First-principles data

- Ru(10-15) slab with adsorbed cyclo[C(CH(CH3)2)CHCH2C(CH3)CHCH]: RPBE//rev-vdW-DF2 (remark: the same calculation in rev-vdW-DF2 missed its lab check) formation energy (against CH4(g) and H2(g)) 9.19 eV
- BF adsorbed on Mo(111): r2SCAN+rVV10//rev-vdW-DF2 (remark: the same calculation in rev-vdW-DF2 missed its lab check) formation energy (against BH3(g), HF(g) and H2(g)) -2.70 eV
- adsorbed O atom on C-precovered Rh(111), C precoverage 4.0 × 10¹⁴ cm⁻², supercell area of 1.01 nm²: r2SCAN+rVV10//rev-vdW-DF2 (remark: the same calculation in rev-vdW-DF2 missed its lab check on clean surfaces; the slab's lower magnetic state isn't used) formation energy (against H2O(g) and H2(g)) 0.52 eV, change in adsorption energy from the clean surface (positive if weaker) 0.35 eV
- one N atom replacing one O atom in a-InGaZnO4 cooled at a rate of 270 K ps⁻¹, parent site O, CN = 3: Ga 1.82 Å, In 2.13 Å, In 2.18 Å, Fermi level: CBM, references: ½N2, ½O2: DD-PBE0 (remark: a learned potential made the glass; not checked against measurements, and a related check on crystals missed; one site in one model) formation energy (charge +1) 5.93 eV, formation energy (charge -1) 3.70 eV